Simulation summary

Crystal & Space group & System & Method & Result \\
\hline
AuGeAs2 & C2/m & +1.5% biaxial strain in the (010) plane & HSE06 & lowest optical phonon at the zone centre (negative if imaginary) -66.33 cm⁻¹ \\
rhombohedral ordered In₀.₅Ga₀.₅As₀.₂₅P₀.₇₅ & R3m & - & SevenNet-0 (machine-learned potential) & lowest optical phonon at the zone centre (negative if imaginary) 20.12 cm⁻¹ \\
orthorhombic Ni₂V₃Nb & Fmm2 & - & r2SCAN & lowest optical phonon at the zone centre (negative if imaginary) 136.6 cm⁻¹ \\
tetragonal NiRhMg₄ & P4/mmm & - & PBEsol & lowest optical phonon at the zone centre (negative if imaginary) 71.53 cm⁻¹; resistivity from phonons at 300 K (in the basal plane) 7.954 μΩ cm; resistivity from phonons at 300 K (along c) 6.504 μΩ cm; electron-phonon coupling constant λ 0.178; electrons' mean free path at 300 K 18.45 nm \\